Q: What does r2SCAN give for a lanthanum-on-boron substitution (La(B)) in cubic boron phosphide (charge +1, 1 unpaired electron, La relaxed off the site) (remark: rough, as its electronic state depends on the k-points; rough, as an atom is too loosely held to be harmonic)?
A: The minimum principal value of the onsite force-constant tensor Φ_ii of the lanthanum atom is 6.6 eV/Å², the on-site force constant of La along the intermediate principal axis is 17.6 eV/Å² and the on-site force constant of La along the stiffest direction is 24.9 eV/Å².

Task: estimate the optB88-vdW//rev-vdW-DF2 result for (CH3)3CNH2 on the (110) surface of molybdenum precovered with 2.9 (CH3)3CN species per nm² (1.75 nm² cell) (remark: the same calculation in rev-vdW-DF2 missed its lab check on clean surfaces).
Answer: adsorption energy E_ads (negative = bound) -0.58 eV

Task: estimate the HSE06 result for N on O's site next to N on O's site in monoclinic ZrO2 (P21/c) (charge +2, spin 1, on the O site with 3 Zr at a mean 2.09 Å and the O site with 3 Zr at a mean 2.09 Å, about C1 symmetry, nucleus: Zr with 6 O at 2.08 to 2.26 Å and 1 N at 2.29 Å, 3.04 Å from the atom with the most spin) (remark: the ground state is unsure).
Answer: ⁹¹Zr quadrupole coupling constant C_Q -31.6 MHz, asymmetry parameter η 0.16, N↑ − N↓ in the atom's Voronoi cell 0.037 electrons, spin-up minus spin-down s occupation in the atom's PAW sphere 0.009 electrons, integrated p spin density inside the atomic PAW sphere 0.003 electrons and atomic d spin population ρ_d (PAW sphere) 0.022 electrons

Task: estimate the rev-vdW-DF2 result for the reaction Si2H6* + Cl* → SiH3SiH2* + HCl* on Ru/Si-terminated CsCl-type RuSi(110) precovered with 7.2 Cl per nm² (0.97 nm² cell) (remark: this method missed its lab check on clean surfaces' barriers; the barrier may be far too high, as the path may not begin at the reactant's lowest pose; the layer rearranges into a higher form than its reference, and a lower one may exist; it binds differently on the clean surface).
Answer: difference in gas-referenced transition-state energy between the covered and clean surfaces (covered − clean) 2.08 eV